hcp elemental silver(0001) slab, 7.1-Å-thick slab
functional: SCC-DFTB (tight binding)
surface energy: 1.08 J/m2
lab value: Ag (Fm-3m): mean surface energy = 1.14 J/m² (crystal-vapour)

RuIr2Si6 (I4/mmm), (100) surface, 3.9 Å film
functional: GGA-PBEsol
surface energy: 1.38 J/m2